Simulation summary

Formula & Space group & System & Theory & Remark & Surface energy per unit area [J/m2] \\
\hline
YGeS(101) surface & #129 & t$_{film}$ = 6.9 Å & HSE06 hybrid DFT & doubtful: it includes the strain energy of another functional's geometry & 0.72 \\
In$_5$GaP$_6$(100) surface & #5 & t$_{film}$ = 6.2 Å & DFT-LDA & doubtful: it includes the strain energy of another functional's geometry & 0.87 \\
Ir$_2$CuZn(110) surface & #99 & t$_{film}$ = 7.7 Å & r2SCAN meta-GGA & - & 2.30 \\
AgCu$_2$(11$\bar{2}$0) surface & #164 & t$_{film}$ = 6.7 Å & r2SCAN meta-GGA & - & 1.26 \\
ZnO & R3m & (11-20) surface, 8.1 Å film & DFT-LDA & doubtful: it includes the strain energy of another functional's geometry & 1.46 \\
Sc2Ag2Al & Cmmm & (110) surface, 12.6 Å film & PET-OMAD-S (machine-learned potential) & - & 1.56 \\
Ag$_8$Ge(100) surface & #139 & t$_{film}$ = 4.3 Å & DFT-LDA & doubtful: it includes the strain energy of another functional's geometry & 1.34 \\
Nb2Co2In & P4/mbm & (100) surface, 3.5 Å film & r2SCAN meta-GGA & - & 2.07 \\
Zr$_2$Si (dizirconium silicide) & #189 & (10$\bar{1}$0) face, t$_{film}$ = 12.7 Å & AM05 & doubtful: it includes the strain energy of another functional's geometry & 2.19 \\
Sc$_5$Co$_4$Ga(110) surface & #123 & t$_{film}$ = 4.4 Å & r2SCAN meta-GGA & - & 1.67 \\
SrScCuSeTe$_2$(110) surface & #63 & t$_{film}$ = 11.9 Å & TM & doubtful: it includes the strain energy of another functional's geometry & 0.63 \\
InGa$_4$As$_4$Sb(100) surface & #44 & t$_{film}$ = 8.3 Å & DFT (PBEsol) & - & 0.60 \\
PtCu3 & I4/mmm & (100) surface, 9.3 Å film & r2SCAN meta-GGA & - & 1.90 \\
VW$_2$(001) surface & #139 & t$_{film}$ = 18.5 Å & HSE06 hybrid DFT & doubtful: it includes the strain energy of another functional's geometry & 4.66 \\
Mg$_4$In$_4$Sn(001) surface & #139 & t$_{film}$ = 6.6 Å & r2SCAN meta-GGA & - & 0.62 \\
Ta$_2$RuSi$_2$(100) surface & #12 & t$_{film}$ = 8.6 Å & DFT (PBEsol) & - & 2.53 \\